Computed values

transition structure for formation of ReF5I and AlFI2 via gas-phase ligand exchange of ReF6 with AlI3, doublet path, step 1 of 2 by ωB97X-D3(BJ) => Al–F distance (bond formed in the reaction) 1.91 angstrom, MBO of the Al–F bond that forms in the reaction 0.43
RuH(O)F3···Al(CH3)2F product complex formed by gas-phase ligand exchange between RuOF4 and AlH(CH3)2, singlet by ωB97X-D3(BJ) => Al–F distance (bond formed in the reaction) 1.81 angstrom, MBO of the Al–F bond that forms in the reaction 0.58
reactant complex of the gas-phase ligand exchange MoO2F2 + Al(N(CH3)2)3 → MoO2(N(CH3)2)F + Al(N(CH3)2)2F, singlet by ωB97X-D3(BJ) => Al–F distance (bond formed in the reaction) 4.18 angstrom, MBO of the Al–F bond that forms in the reaction 0.00
the product complex of the gas-phase ligand exchange MoF5 + AlH(CH3)2 → MoHF4 + Al(CH3)2F, doublet by ωB97X-V => Al–F distance (bond formed in the reaction) 1.82 angstrom, MBO of the Al–F bond that forms in the reaction 0.57
the product complex of the gas-phase protolysis AlF3 + HBr → AlBrF2 + HF, singlet by ωB97X-D3(BJ) => aluminum–fluorine distance for the bond that the reaction cleaves 2.00 angstrom, Mayer bond order (MBO) of the Al–F bond cleaved during the reaction 0.40, hydrogen–bromine distance for the bond that the reaction cleaves 3.87 angstrom, Mayer bond order (MBO) of the H–Br bond cleaved during the reaction 0.00, Al–Br distance (bond formed in the reaction) 2.23 angstrom, MBO of the Al–Br bond that forms in the reaction 1.21